Simulation summary

4H-carborundum (P63mc, No. 186), S_C-O_C complex, energetically preferred configuration in each charge state by HSE06 (remark: a charge isn't stable at this strain; not checked against measurements) => change in defect formation energy at +2% biaxial strain in the (001) plane for charge state +1, with the Fermi level at the VBM -571 meV
hafnium zirconate (Pc, No. 7), W_Hf-Sc_Hf complex, ordered alloy, ground-state structure in each charge state by HSE06 (remark: it may have changed its form; not checked against measurements) => change in defect formation energy at +2% biaxial strain in the (001) plane for charge state +1, with the Fermi level at the VBM -88 meV